Computed values

DFT-PBEsol run on V3SiC (Cmcm), N substituting for C, 1 in 6 finished: substitution energy = -1.5 eV
HSE03 run on CuPd3Se6 (R3, #146), C_Se (site 1 of 2), 1 out of 24 finished: density of states within about 0.4 eV of the Fermi level = 0.374 states/eV per atom
DFT-HSE06 run on Sn2RhLa(100) surface (Cmcm, #63), thickness t = 9.0 Å (remark: doubtful: it includes the strain energy of another functional's geometry) finished: surface energy = 1.1 J/m2
optB88-vdW run on PdRh2Ru(110) surface (P4/mmm, #123), thickness t = 5.7 Å finished: work function = 5.0 eV
DFT-PBEsol run on Ag3Au2Pd2 (C2/m, #12) finished: energy of formation = -0.1 eV/atom
HSE12 run on Zn2HgCdTe4 (Cm, #8) finished: theoretical smallest direct gap = 1.547 eV
DFT-r2SCAN run on Ba3SrO8 (Immm) finished: volume = 16 Å³/atom
DFT-PBEsol run on platinum dibismuthide (PtBi2) (P-3m1, #164), neutral V_Pt, 27-atom supercell finished: mean outward shift of the defect site's first shell of neighbours = 0.146 Å, largest shift of a host atom = 0.175 Å